DFT results

compound	symmetry	functional	wavelength of the reflectance dip [nm]	reflectivity at the dip [%]
Ag2AlY	Fm-3m, No. 225	r²SCAN	660	48
Mg3Ni2Si	Fd-3m, No. 227	r²SCAN	460	57
SiTa4Te4	Pbam, No. 55	r2SCAN+rVV10	450	35
NiPtTaZn	F-43m, No. 216	r²SCAN	490	42
Ba2IrGa	R3m	r2SCAN+rVV10	420	41
Co2Si2Yb	I4/mmm, No. 139	r²SCAN	480	39
BaCuAl	P4/nmm	r2SCAN+rVV10	420	45
Fe2GaRu	F-43m, No. 216	r²SCAN	480	50